Simulation summary

[r2SCAN-L] perovskite KCoF3 [Pm-3m] (remark: in its own antiferromagnetic order): net magnetic moment μ = 0.00 μB/atom